Calculated properties

With GGA-PBEsol, we obtain for Ra2AgO4 (I4/mmm) an O p character at EF of 76 %.